YCuP<sub>2</sub> [Fmm2]
functional: r2SCAN
reflectance (450 nm): 45 %
reflectance (550 nm): 43 %
reflectance (633 nm): 40 %
reflectance (650 nm): 40 %

K<sub>2</sub>Mn(SO<sub>4</sub>)<sub>2</sub>·2H<sub>2</sub>O [P-1]
functional: r2SCAN+U
elastic constant (C24): -0.3 GPa
elastic constant (C25): -3.3 GPa
elastic constant (C26): -2.3 GPa
elastic constant (C34): 5.3 GPa
elastic constant (C35): -3.5 GPa
elastic constant (C36): -7.1 GPa

Au<sub>6</sub>Zn<sub>8</sub>In [R-3]
functional: r2SCAN
permittivity at 633 nm (ε1): -13
permittivity at 633 nm (ε2): 20

La3Ta2N6 [I4/mmm]
functional: r2SCAN
colour CIELAB (L*): 59
colour CIELAB (a*): -7
colour CIELAB (b*): -1
colour CIELAB (C*): 7